According to r²SCAN, an O atom (bonded to 2 In and 1 Zn; 2.81 Å from the defect) at an O vacancy (charge +2; the missing O was bonded to 3 In and 1 Zn; nearest metals In at 2.4 Å, In at 2.6 Å, Zn at 2.8 Å, In at 3.2 Å and Zn at 3.3 Å) in amorphous InGaZnO4 with a low mass density of 5.24 g cm⁻³ (remark: not checked against measurements; a learned potential made the glass; includes a lasting rearrangement of the glass; without the cell's charged background, about 0.2 eV higher per unit of positive charge; with the core hole its sign may differ) has an initial-state O 1s core-level binding energy shift relative to the O average in the defect-free film of -0.06 eV and an initial-state ΔBE(O 1s) vs. the same atom without the defect of 0.26 eV.